Computed values

r2SCAN run on monoclinic Ag₅LaBa₂S₆ in C2/m finished: electrons per atom (filled shells, Ag 4d) = 9.8, band centre from the valence band top (filled shells, Ag 4d) = -3.53 eV, electrons per atom (filled shells, Ba 5p) = 6.0, band centre from the valence band top (filled shells, Ba 5p) = -12.71 eV, electrons per atom (filled shells, La 5d) = 1.9, electrons per atom (filled shells, La 4f) = 0.2
r2SCAN run on Mn6Ga5 in C2/m finished: electrons per atom (filled shells, Mn 3d) = 5.7, band centre from the Fermi level (filled shells, Mn 3d) = -2.81 eV, electrons per atom (filled shells, Ga 4s) = 1.3, band centre from the Fermi level (filled shells, Ga 4s) = -6.63 eV, electrons per atom (filled shells, Ga 4p) = 2.5, band centre from the Fermi level (filled shells, Ga 4p) = -3.45 eV
r2SCAN run on orthorhombic Zn₃Cu₂Ni₂ in Cmmm finished: electrons per atom (filled shells, Ni 3d) = 9.1, band centre from the Fermi level (filled shells, Ni 3d) = -1.64 eV, electrons per atom (filled shells, Cu 3d) = 9.8, band centre from the Fermi level (filled shells, Cu 3d) = -3.20 eV, electrons per atom (filled shells, Zn 3d) = 10, band centre from the Fermi level (filled shells, Zn 3d) = -7.55 eV
r²SCAN+rVV10 run on monoclinic AuRbS₃ in C2/c finished: electrons per atom (filled shells, Rb 4p) = 6.0, band centre from the valence band top (filled shells, Rb 4p) = -10.58 eV, electrons per atom (filled shells, Au 5d) = 9.6, band centre from the valence band top (filled shells, Au 5d) = -3.15 eV, electrons per atom (filled shells, S 3p) = 4.4, band centre from the valence band top (filled shells, S 3p) = -3.14 eV
r2SCAN run on tetragonal Ni₄HfAs₂ in P4₂/mnm finished: electrons per atom (filled shells, Hf 5d) = 3.2, band centre from the Fermi level (filled shells, Hf 5d) = -3.26 eV, electrons per atom (filled shells, Ni 3d) = 8.9, band centre from the Fermi level (filled shells, Ni 3d) = -2.11 eV, electrons per atom (filled shells, As 4s) = 1.5, band centre from the Fermi level (filled shells, As 4s) = -12.98 eV
r2SCAN run on tetragonal ThNa₂KF₈ in I4̄m2 finished: electrons per atom (filled shells, K 3p) = 6.0, band centre from the Fermi level (filled shells, K 3p) = -8.64 eV, electrons per atom (filled shells, Th 6d) = 1.1, band centre from the Fermi level (filled shells, Th 6d) = -2.14 eV, electrons per atom (filled shells, Th 5f) = 0.6, band centre from the Fermi level (filled shells, Th 5f) = -1.19 eV
r²SCAN+rVV10 run on monoclinic C₈H₆S₂ in P2₁/c finished: electrons per atom (filled shells, C 2p) = 3.1, band centre from the valence band top (filled shells, C 2p) = -5.57 eV, electrons per atom (filled shells, H 1s) = 0.7, band centre from the valence band top (filled shells, H 1s) = -6.73 eV, electrons per atom (filled shells, S 3p) = 3.9, band centre from the valence band top (filled shells, S 3p) = -3.97 eV
r2SCAN run on hexagonal Be₃ZnCsF₉ in P6̄c2 finished: electrons per atom (filled shells, Cs 5p) = 5.9, band centre from the valence band top (filled shells, Cs 5p) = -4.26 eV, electrons per atom (filled shells, Zn 3d) = 10, band centre from the valence band top (filled shells, Zn 3d) = -2.00 eV, electrons per atom (filled shells, F 2p) = 5.7, band centre from the valence band top (filled shells, F 2p) = -2.30 eV
r2SCAN run on tetragonal Ca₂Si₈PoO₂₀ in I422 finished: electrons per atom (filled shells, Si 3p) = 0.9, band centre from the valence band top (filled shells, Si 3p) = -4.98 eV, electrons per atom (filled shells, Po 6p) = 1.5, band centre from the valence band top (filled shells, Po 6p) = -4.88 eV, electrons per atom (filled shells, O 2p) = 5.2, band centre from the valence band top (filled shells, O 2p) = -2.96 eV
r2SCAN run on Y3MgCuAu2In2 in Amm2 finished: electrons per atom (filled shells, Y 4d) = 2.2, band centre from the Fermi level (filled shells, Y 4d) = -2.25 eV, electrons per atom (filled shells, Cu 3d) = 9.7, band centre from the Fermi level (filled shells, Cu 3d) = -3.29 eV, electrons per atom (filled shells, Au 5d) = 9.5, band centre from the Fermi level (filled shells, Au 5d) = -5.15 eV
r²SCAN+rVV10 run on trigonal Rb₃As₂Br₉ in P3̄m1 finished: electrons per atom (filled shells, Rb 4p) = 6.0, band centre from the valence band top (filled shells, Rb 4p) = -9.99 eV, electrons per atom (filled shells, As 4s) = 1.9, band centre from the valence band top (filled shells, As 4s) = -9.79 eV, electrons per atom (filled shells, As 4p) = 2.4, electrons per atom (filled shells, Br 4p) = 5.4
r2SCAN run on hexagonal InHf₄GeC₂ in P6̄m2 finished: electrons per atom (filled shells, Hf 5d) = 2.9, electrons per atom (filled shells, In 5s) = 1.1, band centre from the Fermi level (filled shells, In 5s) = -5.54 eV, electrons per atom (filled shells, In 5p) = 2.2, band centre from the Fermi level (filled shells, In 5p) = -2.68 eV, electrons per atom (filled shells, Ge 4s) = 1.4
r2SCAN run on tetragonal Sn₂Pd₅Y₂ in P4/mmm finished: electrons per atom (filled shells, Sn 5p) = 2.9, band centre from the Fermi level (filled shells, Sn 5p) = -3.21 eV
r2SCAN run on Yb2LuBiO6 in P21/c finished: electrons per atom (filled shells, O 2p) = 4.9, band centre from the valence band top (filled shells, O 2p) = -2.82 eV
r2SCAN run on trigonal SnRh₃Hf₂ in P3̄m1 finished: electrons per atom (filled shells, Hf 5d) = 2.8, band centre from the Fermi level (filled shells, Hf 5d) = -3.38 eV, electrons per atom (filled shells, Rh 4d) = 8.4, band centre from the Fermi level (filled shells, Rh 4d) = -3.12 eV, electrons per atom (filled shells, Sn 5s) = 1.3, band centre from the Fermi level (filled shells, Sn 5s) = -8.64 eV
r2SCAN run on monoclinic Ga₆IrRhBa₂ in C2/m finished: electrons per atom (filled shells, Ba 5p) = 5.9, band centre from the Fermi level (filled shells, Ba 5p) = -13.99 eV, electrons per atom (filled shells, Rh 4d) = 8.4, band centre from the Fermi level (filled shells, Rh 4d) = -3.03 eV, electrons per atom (filled shells, Ir 5d) = 8.1, band centre from the Fermi level (filled shells, Ir 5d) = -3.21 eV